Simulation summary

RPBE-D3//r2SCAN+rVV10 run on CF₄ adsorbed on a freestanding graphene sheet, molecular adsorbate, areal density 0.77 nm⁻² (remark: not checked against measurements) finished: binding energy to the surface (negative if bound) = -0.12 eV
r2SCAN-D4/SMD//B3LYP-D4 run on the aqueous cleavage of the Si-Ge bond of SiH(SiH3)2-GeH3 (a cluster model of SiGe) by water, 3 further explicit waters, in pure water, direct path with no adduct (remark: this method missed its lab check; the change with temperature is unreliable; ωB97M-V's barriers for Ge and SiGe are far above those from measured etch rates) finished: log10 of the Eyring rate constant per bond (s⁻¹) in pure water at 80 °C = -7.7, log10 of the Eyring rate constant per bond (s⁻¹) in pure water at 160 °C = -5.3